First-principles data

When Ga2InN3 (Cm) (-2% uniaxial strain along [010]) is calculated with GGA-PBEsol, the distance from indium to the furthest atom in its first coordination sphere is 2.157 Å and the average transverse strain is 0.527 %.

We ran DFT-LDA on In4PAs2Sb (Pm) (-1% uniaxial strain along [010]) and found that its distance from indium to the furthest atom in its first coordination sphere is 2.766 Å and its average transverse strain is 0.282 %.